First-principles data

1. FeTaO4 (space group I-4m2), -3.6% biaxial strain in the (001) plane: HSE06 hybrid DFT (remark: doubtful: the result may have an error that comes from the set-up or the analysis) max. atomic spin moment ms 4.090 Bohr magnetons; vs measured: unstrained FeTaO4 (P42/mnm): ordered moment = 2.96 μB (for Fe, 77 K)
2. Cu2CoSnSe4 (space group I-42m): SCAN+rVV10 max. atomic spin moment ms 2.175 Bohr magnetons
3. MnK2Cl5Br (space group I4mm, no. 107): HSE06 hybrid DFT max. atomic spin moment ms 3.280 Bohr magnetons
4. AgTiF6 (space group P-1, no. 2): GGA-PBEsol max. atomic spin moment ms 0.592 Bohr magnetons
5. SnMnF6 (space group R-3, no. 148): r2SCAN+rVV10 (remark: not the ground state) max. atomic spin moment ms 4.431 Bohr magnetons
6. MoTlOCl4 (space group C2), -1.5% biaxial strain in the (100) plane: vdW-DF-C09 max. atomic spin moment ms 0.744 Bohr magnetons, E_strained − E_unstrained 1.854 meV per atom, average in-plane normal stress (+ tensile, − compressive) -0.766 GPa
7. RbMoF6 (space group R-3): TASK max. atomic spin moment ms 0.900 Bohr magnetons
8. VHfSi2O7 (space group C2, no. 5): PBEsol+SOC max. atomic spin moment ms 2.578 Bohr magnetons, maximum on-site orbital magnetic moment (absolute value) 0.049 Bohr magnetons
9. Mn2SrBa2O8 (space group R-3m, no. 166), +1.5% isotropic strain within the (0001) plane: HSE12 max. atomic spin moment ms 1.667 Bohr magnetons, E_strained − E_unstrained 2.734 meV per atom, average in-plane normal stress (+ tensile, − compressive) 1.901 GPa
10. CrAuS2 (space group R-3m, no. 166), +2% isotropic strain within the (10-10) plane: mBEEF max. atomic spin moment ms 3.082 Bohr magnetons
11. TiVSeTe3 (space group P3m1): HISS max. atomic spin moment ms 1.605 Bohr magnetons
12. RuSc2PbO6 (space group R3, no. 146), +1% isotropic strain within the (0001) plane: r2SCAN+rVV10 max. atomic spin moment ms 1.278 Bohr magnetons, E_strained − E_unstrained 1.937 meV per atom, average in-plane normal stress (+ tensile, − compressive) 2.580 GPa
13. Mn6SSe2Te3 (space group Pm), on the lattice of Mg6SSe2Te3: r2SCAN meta-GGA max. atomic spin moment ms 4.590 Bohr magnetons
14. ScGdO2 (space group R-3m, no. 166), external pressure of 12 GPa: r2SCAN50 max. atomic spin moment ms 6.851 Bohr magnetons
15. PdIrBa2O6 (space group Fm-3m, no. 225): DFT-LDA (remark: not the ground state; doubtful: a missing or small moment may come from starting with too little spin, or none) max. atomic spin moment ms 0.000 Bohr magnetons
16. VZrBr6 (space group P-31m, no. 162), external pressure of 3 GPa: r2SCAN+D3(BJ)-ATM max. atomic spin moment ms 2.463 Bohr magnetons
17. MoNa2Br6 (space group R-3, no. 148), uniaxial strain ∥ [11-20]: -4.5%: HSE06 hybrid DFT max. atomic spin moment ms 1.656 Bohr magnetons
18. MnCaF6 (space group R-3, no. 148), uniaxial ε_[0001] = -4.5%, ε⊥ = 0: HISS max. atomic spin moment ms 2.651 Bohr magnetons, E_strained − E_unstrained 3.799 meV per atom, uniaxial normal stress (compression negative) -1.659 GPa
19. VGaF6 (space group R-3), +0.75% biaxial strain in the (0001) plane: LDA+U max. atomic spin moment ms 1.845 Bohr magnetons
20. GaNiF6 (space group R-3, no. 148): SCAN+rVV10 (remark: doubtful: a missing or small moment may come from starting with too little spin, or none) max. atomic spin moment ms 1.051 Bohr magnetons
21. GdSiO (space group C2/m, no. 12): r2SCAN meta-GGA max. atomic spin moment ms 6.905 Bohr magnetons
22. HgMnSSe (space group Cm): HSE06 hybrid DFT (remark: not the ground state) max. atomic spin moment ms 4.546 Bohr magnetons
23. RhNaF6 (space group R-3, no. 148): r2SCAN+SOC max. atomic spin moment ms 1.233 Bohr magnetons, maximum on-site orbital magnetic moment (absolute value) 0.006 Bohr magnetons
24. manganese monoxide (MnO) (space group Cmc21, no. 36): PBEsol+U max. atomic spin moment ms 4.424 Bohr magnetons; vs measured: MnO (Fm-3m): ordered moment = 5 μB (for Mn, neutron diffraction)